DFT results

| formula | symmetry | theory | remark | energy of mixing from BaTe and MgTe in the Fm-3m structure [meV/atom] |
|---|---|---|---|---|
| BaMg$_{3}$Te$_{4}$ | Pm$\bar{3}$m | r2SCAN | doubtful: the cell and its end members may not have kept one structure | 245.6 |